First-principles data

Within DFT-PBEsol, a sheet of W2MoTe2SSe3 (remark: doubtful) is found to have an electron affinity of 3.51 eV.
Within DFT-PBEsol, a (100) surface slab of ThPd$_{2}$Si$_{2}$ (thickness of about 10 Å, with substitution of the outermost Pd by Mn) is found to have a mean nearest-neighbor separation of 2.538 Å, a vertical distance between the top and bottom atoms of 8.390 Å and a nearest-neighbor distance between a substituted site and the rest of the film of 2.352 Å.
A 2D slab of Bi$_{4}$Sb$_{2}$Te$_{9}$ (C2/m) (2L) was studied in r²SCAN+D3(BJ), where its electron affinity equals 4.34 eV.
ScNbSi$_{2}$ (Pmn2$_{1}$) was studied in PET-OMat-S+D3(BJ) (machine-learned potential) (remark: without LO-TO splitting), where its highest-frequency Γ mode without LO–TO splitting equals 428 cm^-1.